Computed values

V2TaO6 (space group P1); r2SCAN+U; calculated lowest direct bandgap: 1.18 eV
AlSiS (space group R-3m); Boltzmann equation in the hybrid HSE06+D3; max-to-min anisotropy ratio of the phonon thermal conductivity at 300 K from HSE06 BTE calculations: 8.89; off-diagonal share of the lattice thermal conductivity at 300 K in an HSE06 BTE calculation: 0.26 %; mean relative phonon linewidth at 300 K (BTE, HSE06): 0.52 %; lattice thermal conductivity along the least conductive direction at 300 K (BTE, HSE06): 4.57 W/mK; orientationally averaged κph at T = 300 K from the BTE with HSE06 force constants: 28.57 W/mK; directionally averaged HSE06 κL at 300 K with 20 nm grains: 6.86 W/mK
dreyerite (bismuth vanadium tetraoxide); r2SCAN; phonon thermal conductivity κph in the direction where it is highest, from the Boltzmann equation with r2SCAN at 300 K: 2.51 W/mK
dicobalt trioxide (space group Pbcn), (111)-oriented surface, spin polarisation off; r2SCAN; surface energy: 2.44 J m-2